First-principles data

r2SCAN predicts that a beryllium-for-boron substitution in h-BN (N↑ − N↓ equivalent to 1 μB at q = 0 and 0 μB at q = -1) (remark: such energies were too low in their lab check) has a vertical emission energy for radiative capture of an electron by the defect in charge state 0 of 4.17 eV, a vertical excitation energy from the defect level to the CBM, initial charge state -1 of 4.50 eV, a photon energy of vertical emission on hole capture at charge -1, if radiative of 0.29 eV and a vertical optical transition energy for hole ionization at q = 0 of 0.62 eV.
r2SCAN predicts that a nickel-for-zirconium substitution in monoclinic O2Zr (N↑ − N↓ equivalent to 2 μB at q = 0 and 1 μB at q = -1) (remark: the same atoms are lower as another defect; the spin is unsure; such energies were too low in their lab check) has a vertical emission energy for radiative capture of an electron by the defect in charge state 0 of 2.70 eV.
HISS predicts that Y on Hf's site next to a vacancy of O in monoclinic HfO2 in P21/c (on the O site with 3 Hf neighbours at a mean 2.08 Å, net spin 0 μB at charge -1 and 1 μB at charge -2) (remark: the pair isn't bound at some charges; the host also self-traps holes; such values missed their lab check) has a photon energy of vertical emission on hole capture at charge -2, if radiative of 5.46 eV.
HISS gives F on O's site next to a vacancy of Ga in β-Ga2O3 in C2/m (on the Ga site with 4 O neighbours at a mean 1.84 Å and the O site with 3 Ga neighbours at a mean 1.91 Å, net spin 3 μB at charge +1 and 2 μB at charge 0, in a metastable form at charge 0) (remark: the spin is unsure; such values missed their lab check) a vertical emission energy for radiative capture of an electron by the defect in charge state +1 of 2.13 eV and a vertical excitation energy from the defect level to the CBM, initial charge state 0 of 5.09 eV.
DD-r2SCAN predicts that an aluminum-on-nitrogen antisite in wurtzite AlN in P63mc (M_tot = 1 μ_B at q = +3, M_tot = 0 μ_B at q = +2, metastable state at q = +2) (remark: one charge is never the lowest (negative U); a lower electronic state was found; such values missed their lab check) has a vertical emission energy for radiative capture of an electron by the defect in charge state +3 of 2.65 eV, a vertical excitation energy from the defect level to the CBM, initial charge state +2 of 4.41 eV, a photon energy of vertical emission on hole capture at charge +2, if radiative of 2.23 eV and a vertical optical transition energy for hole ionization at q = +3 of 4.00 eV.
HSE06 predicts that Tc on Ti's site in rutile TiO2 in P42/mnm (net spin 2 μB at charge +1 and 3 μB at charge 0) (remark: depends on the cell's size; such energies were too low in their lab check) has a vertical emission energy for radiative capture of an electron by the defect in charge state +1 of 0.97 eV and a vertical excitation energy from the defect level to the CBM, initial charge state 0 of 2.83 eV.
HSE06 gives Mg on Hf's site next to a vacancy of O in HfZrO4 in Pc (on the O site with 2 Hf + 2 Zr neighbours at a mean 2.19 Å, net spin 1 μB at charge -1 and 0 μB at charge -2, in a metastable form at charge -1) (remark: the host also self-traps holes; such energies were too low in their lab check) a photon energy of vertical emission on hole capture at charge -2, if radiative of 3.40 eV and a vertical optical transition energy for hole ionization at q = -1 of 5.23 eV.
r2SCAN predicts that a pair made of a hydrogen interstitial and a germanium-for-silicon substitution in 4H-CSi (at the k site of Si, total magnetic moment 1 μ_B for q = 0 and 0 μ_B for q = -1) (remark: one charge is never the lowest (negative U); the pair isn't bound at some charges; such energies were too low in their lab check) has a vertical emission energy for radiative capture of an electron by the defect in charge state 0 of 1.17 eV, a vertical excitation energy from the defect level to the CBM, initial charge state -1 of 2.32 eV, a photon energy of vertical emission on hole capture at charge -1, if radiative of 0.29 eV and a vertical optical transition energy for hole ionization at q = 0 of 1.43 eV.
DD-r2SCAN gives Zn on Al's site next to interstitial H in α-Al2O3 in R-3c (net spin 2 μB at charge +2 and 1 μB at charge +1) (remark: it has rearranged away from the named sites; such values missed their lab check) a vertical emission energy for radiative capture of an electron by the defect in charge state +2 of 7.01 eV and a vertical optical transition energy for hole ionization at q = +2 of 3.13 eV.
HSE06 gives a pair made of an indium monovacancy and a tin-for-gallium substitution in GaInO4Zn in P2/m (ordered-cation cell, In site, coordination number 6 (O), d_avg = 2.19 Å, M = 2 μB (q = +2), M = 1 μB (q = +1)) (remark: the same atoms are lower as another defect; such energies were too low in their lab check) a vertical emission energy for radiative capture of an electron by the defect in charge state +2 of 1.21 eV and a vertical optical transition energy for hole ionization at q = +2 of 1.81 eV.
HISS predicts that a nickel-for-silicon substitution in N2OSi2 in Cmc21 (N↑ − N↓ equivalent to 3 μB at q = -1 and 2 μB at q = -2) (remark: such values missed their lab check) has a vertical emission energy for radiative capture of an electron by the defect in charge state -1 of 2.90 eV, a vertical excitation energy from the defect level to the CBM, initial charge state -2 of 4.78 eV, a photon energy of vertical emission on hole capture at charge -2, if radiative of 2.65 eV and a vertical optical transition energy for hole ionization at q = -1 of 4.53 eV.
r2SCAN predicts that a pair made of a silicon monovacancy and a tin-for-silicon substitution in α-quartz O2Si (M_tot = 1 μ_B at q = -1, M_tot = 0 μ_B at q = -2, metastable state at q = -2) (remark: the same atoms are lower as another defect; it has rearranged away from the named sites; such energies were too low in their lab check) has a vertical emission energy for radiative capture of an electron by the defect in charge state -1 of 1.80 eV, a vertical excitation energy from the defect level to the CBM, initial charge state -2 of 4.86 eV, a photon energy of vertical emission on hole capture at charge -2, if radiative of 1.75 eV and a vertical optical transition energy for hole ionization at q = -1 of 4.81 eV.